the study of adsorption in BEEF-vdW (on RPBE's structures) run on hafnium niobium carbide HfNbC₂ [#166], (101̄4)-oriented surface finished: spread of the adsorption energy of H over BEEF-vdW's ensemble = 0.11 eV, spread of the adsorption energy of N over BEEF-vdW's ensemble = 0.15 eV, spread of the adsorption energy of H less that of N over BEEF-vdW's ensemble = 0.08 eV
r2SCAN meta-GGA run on magnesium zinc manganese oxide Mg₁₈Zn₈MnO₂₇ [#166] finished: volume = 9.5 Å³ per atom
r2SCAN+rVV10 run on CdGa₂In₂P₄Se [#160] finished: shear modulus = 33 GPa, Young's modulus = 87 GPa
the study of a defect (r2SCAN, along one configuration coordinate) run on w-AlN, As_N defect finished: width of the defect's emission band at half its height, at 300 K = 0.54 eV, defect's Huang-Rhys factor = 8.4
r2SCAN meta-GGA run on Ag4TeSe5 [P1] finished: electronic permittivity by r2SCAN = 10.17
r2SCAN+rVV10 run on calcium cerium selenide CaCe₃Se₄ [#12] finished: energy of formation = -2.16 eV per atom
r2SCAN meta-GGA run on zirconium oxide Zr₂O [#60], (100)-oriented surface finished: work function = 4.10 eV
HSE06 hybrid DFT run on strontium iron oxide Sr₃Fe₂O₅ [#71] finished: theoretical least direct gap = 2.34 eV, density = 5.21 g/cm³, energy above competing phases = 0 meV/atom
r2SCAN meta-GGA run on zirconium copper phosphide Zr₄CuP [#124], (201)-oriented surface finished: surface energy = 1.92 J/m²
r2SCAN+rVV10 run on indium zirconium telluride In₂Zr₃Te₆ [#12], (101̄)-oriented surface finished: surface energy = 0.37 J/m²
r2SCAN+rVV10 run on C₄H₄N₂S₂ [#14] finished: shear modulus = 5 GPa, Young's modulus = 14 GPa
r2SCAN meta-GGA run on LiNd2RuO6 [P21/c] (remark: 4f levels left out) finished: theoretical band gap = 1.27 eV
r2SCAN meta-GGA run on calcium tin iridium oxide Ca₇Sn₁₆IrO₃₂ [#1] finished: bulk modulus = 78 GPa
optB86b-vdW run on Al₁₆AsO₄₈Sb₁₅ [#146] finished: density = 4.59 g/cm³, energy above competing phases = 13 meV/atom
r2SCAN+D4 run on copper zirconium chloride Cu₂ZrCl₆ [#1] finished: density = 3.43 g/cm³, energy above competing phases = 10 meV/atom
r2SCAN meta-GGA run on magnesium mercury telluride MgHg₂Te₃ [#156] finished: electronic permittivity by r2SCAN = 10.80